formula & symmetry & method & result \\
\hline
Hf4AgZnAl4Ga2 & P-1 & PET-OMAD-S (machine-learned potential) & G$_{Hill}$ 77.84 GPa; E$_{Hill}$ 191.2 GPa; highest Gamma-point phonon wavenumber of the calculated cell 437.8 1/cm; ΔH$_{mix}$ relative to Hf$_{4}$AgZnAl$_{6}$ (C2/m) and Hf$_{4}$AgZnGa$_{6}$ (C2/m) -10.38 meV/atom \\
GeCSi3 & Cm & SevenNet-0 (machine-learned potential) & G$_{Hill}$ 36.86 GPa; E$_{Hill}$ 96.97 GPa; highest Gamma-point phonon wavenumber of the calculated cell 664.5 1/cm \\
SnSiGe2O8 & P-1 & SevenNet-0 (machine-learned potential) & G$_{Hill}$ 118.2 GPa; E$_{Hill}$ 299.2 GPa; highest Gamma-point phonon wavenumber of the calculated cell 801.8 1/cm; ΔH$_{mix}$ relative to SnGe$_{3}$O$_{8}$ (C2/m) and SnSi$_{3}$O$_{8}$ (C2/m) 9.851 meV/atom; Poisson's ratio (Hill) 0.266; longitudinal sound velocity v$_{l}$ (polycrystalline) 7.967 km s⁻¹ \\
Sc$_{2}$YN$_{3}$ & Immm, orthorhombic & PBE & G$_{Hill}$ 136.5 GPa; E$_{Hill}$ 327.4 GPa; Poisson's ratio (Hill) 0.199; longitudinal sound velocity v$_{l}$ (polycrystalline) 8.667 km s⁻¹; v$_{t}$ (polycrystal) 5.312 km s⁻¹; Debye temperature from elastic wave velocities 749.5 K \\